Simulation summary

wurtz-kesterite Li₂CoSnS₄ | LDA | largest spin moment on one atom: 2.243 μB
Li₂MnBr₄ [#65], Cd-on-Li substitution, 1 of 8 replaced | r2SCAN+rVV10 | largest spin moment on one atom: 4.590 μB
VMoF6 [R-3], (10-10) surface, 7.4 Å film | r2SCAN+rVV10 | largest spin moment on one atom: 1.963 μB
(010) AgCo₂NiF₈ surface [#65], 10.2 Å thin film | HSEsol (remark: not the ground state) | largest spin moment on one atom: 3.056 μB
(100) matlockite-type GdOCl surface, 9.7 Å thin film | LDA | largest spin moment on one atom: 6.861 μB
Ba₂CoPtO₆ [#225] | HISS (remark: not the ground state) | largest spin moment on one atom: 3.367 μB
Cs₂RbMnO₄ [#44] | GAM | largest spin moment on one atom: 1.803 μB
MgBi2O6 [P42/mnm], Au substituting for Mg, 1 in 4 | r2SCAN+rVV10 | largest spin moment on one atom: 0.453 μB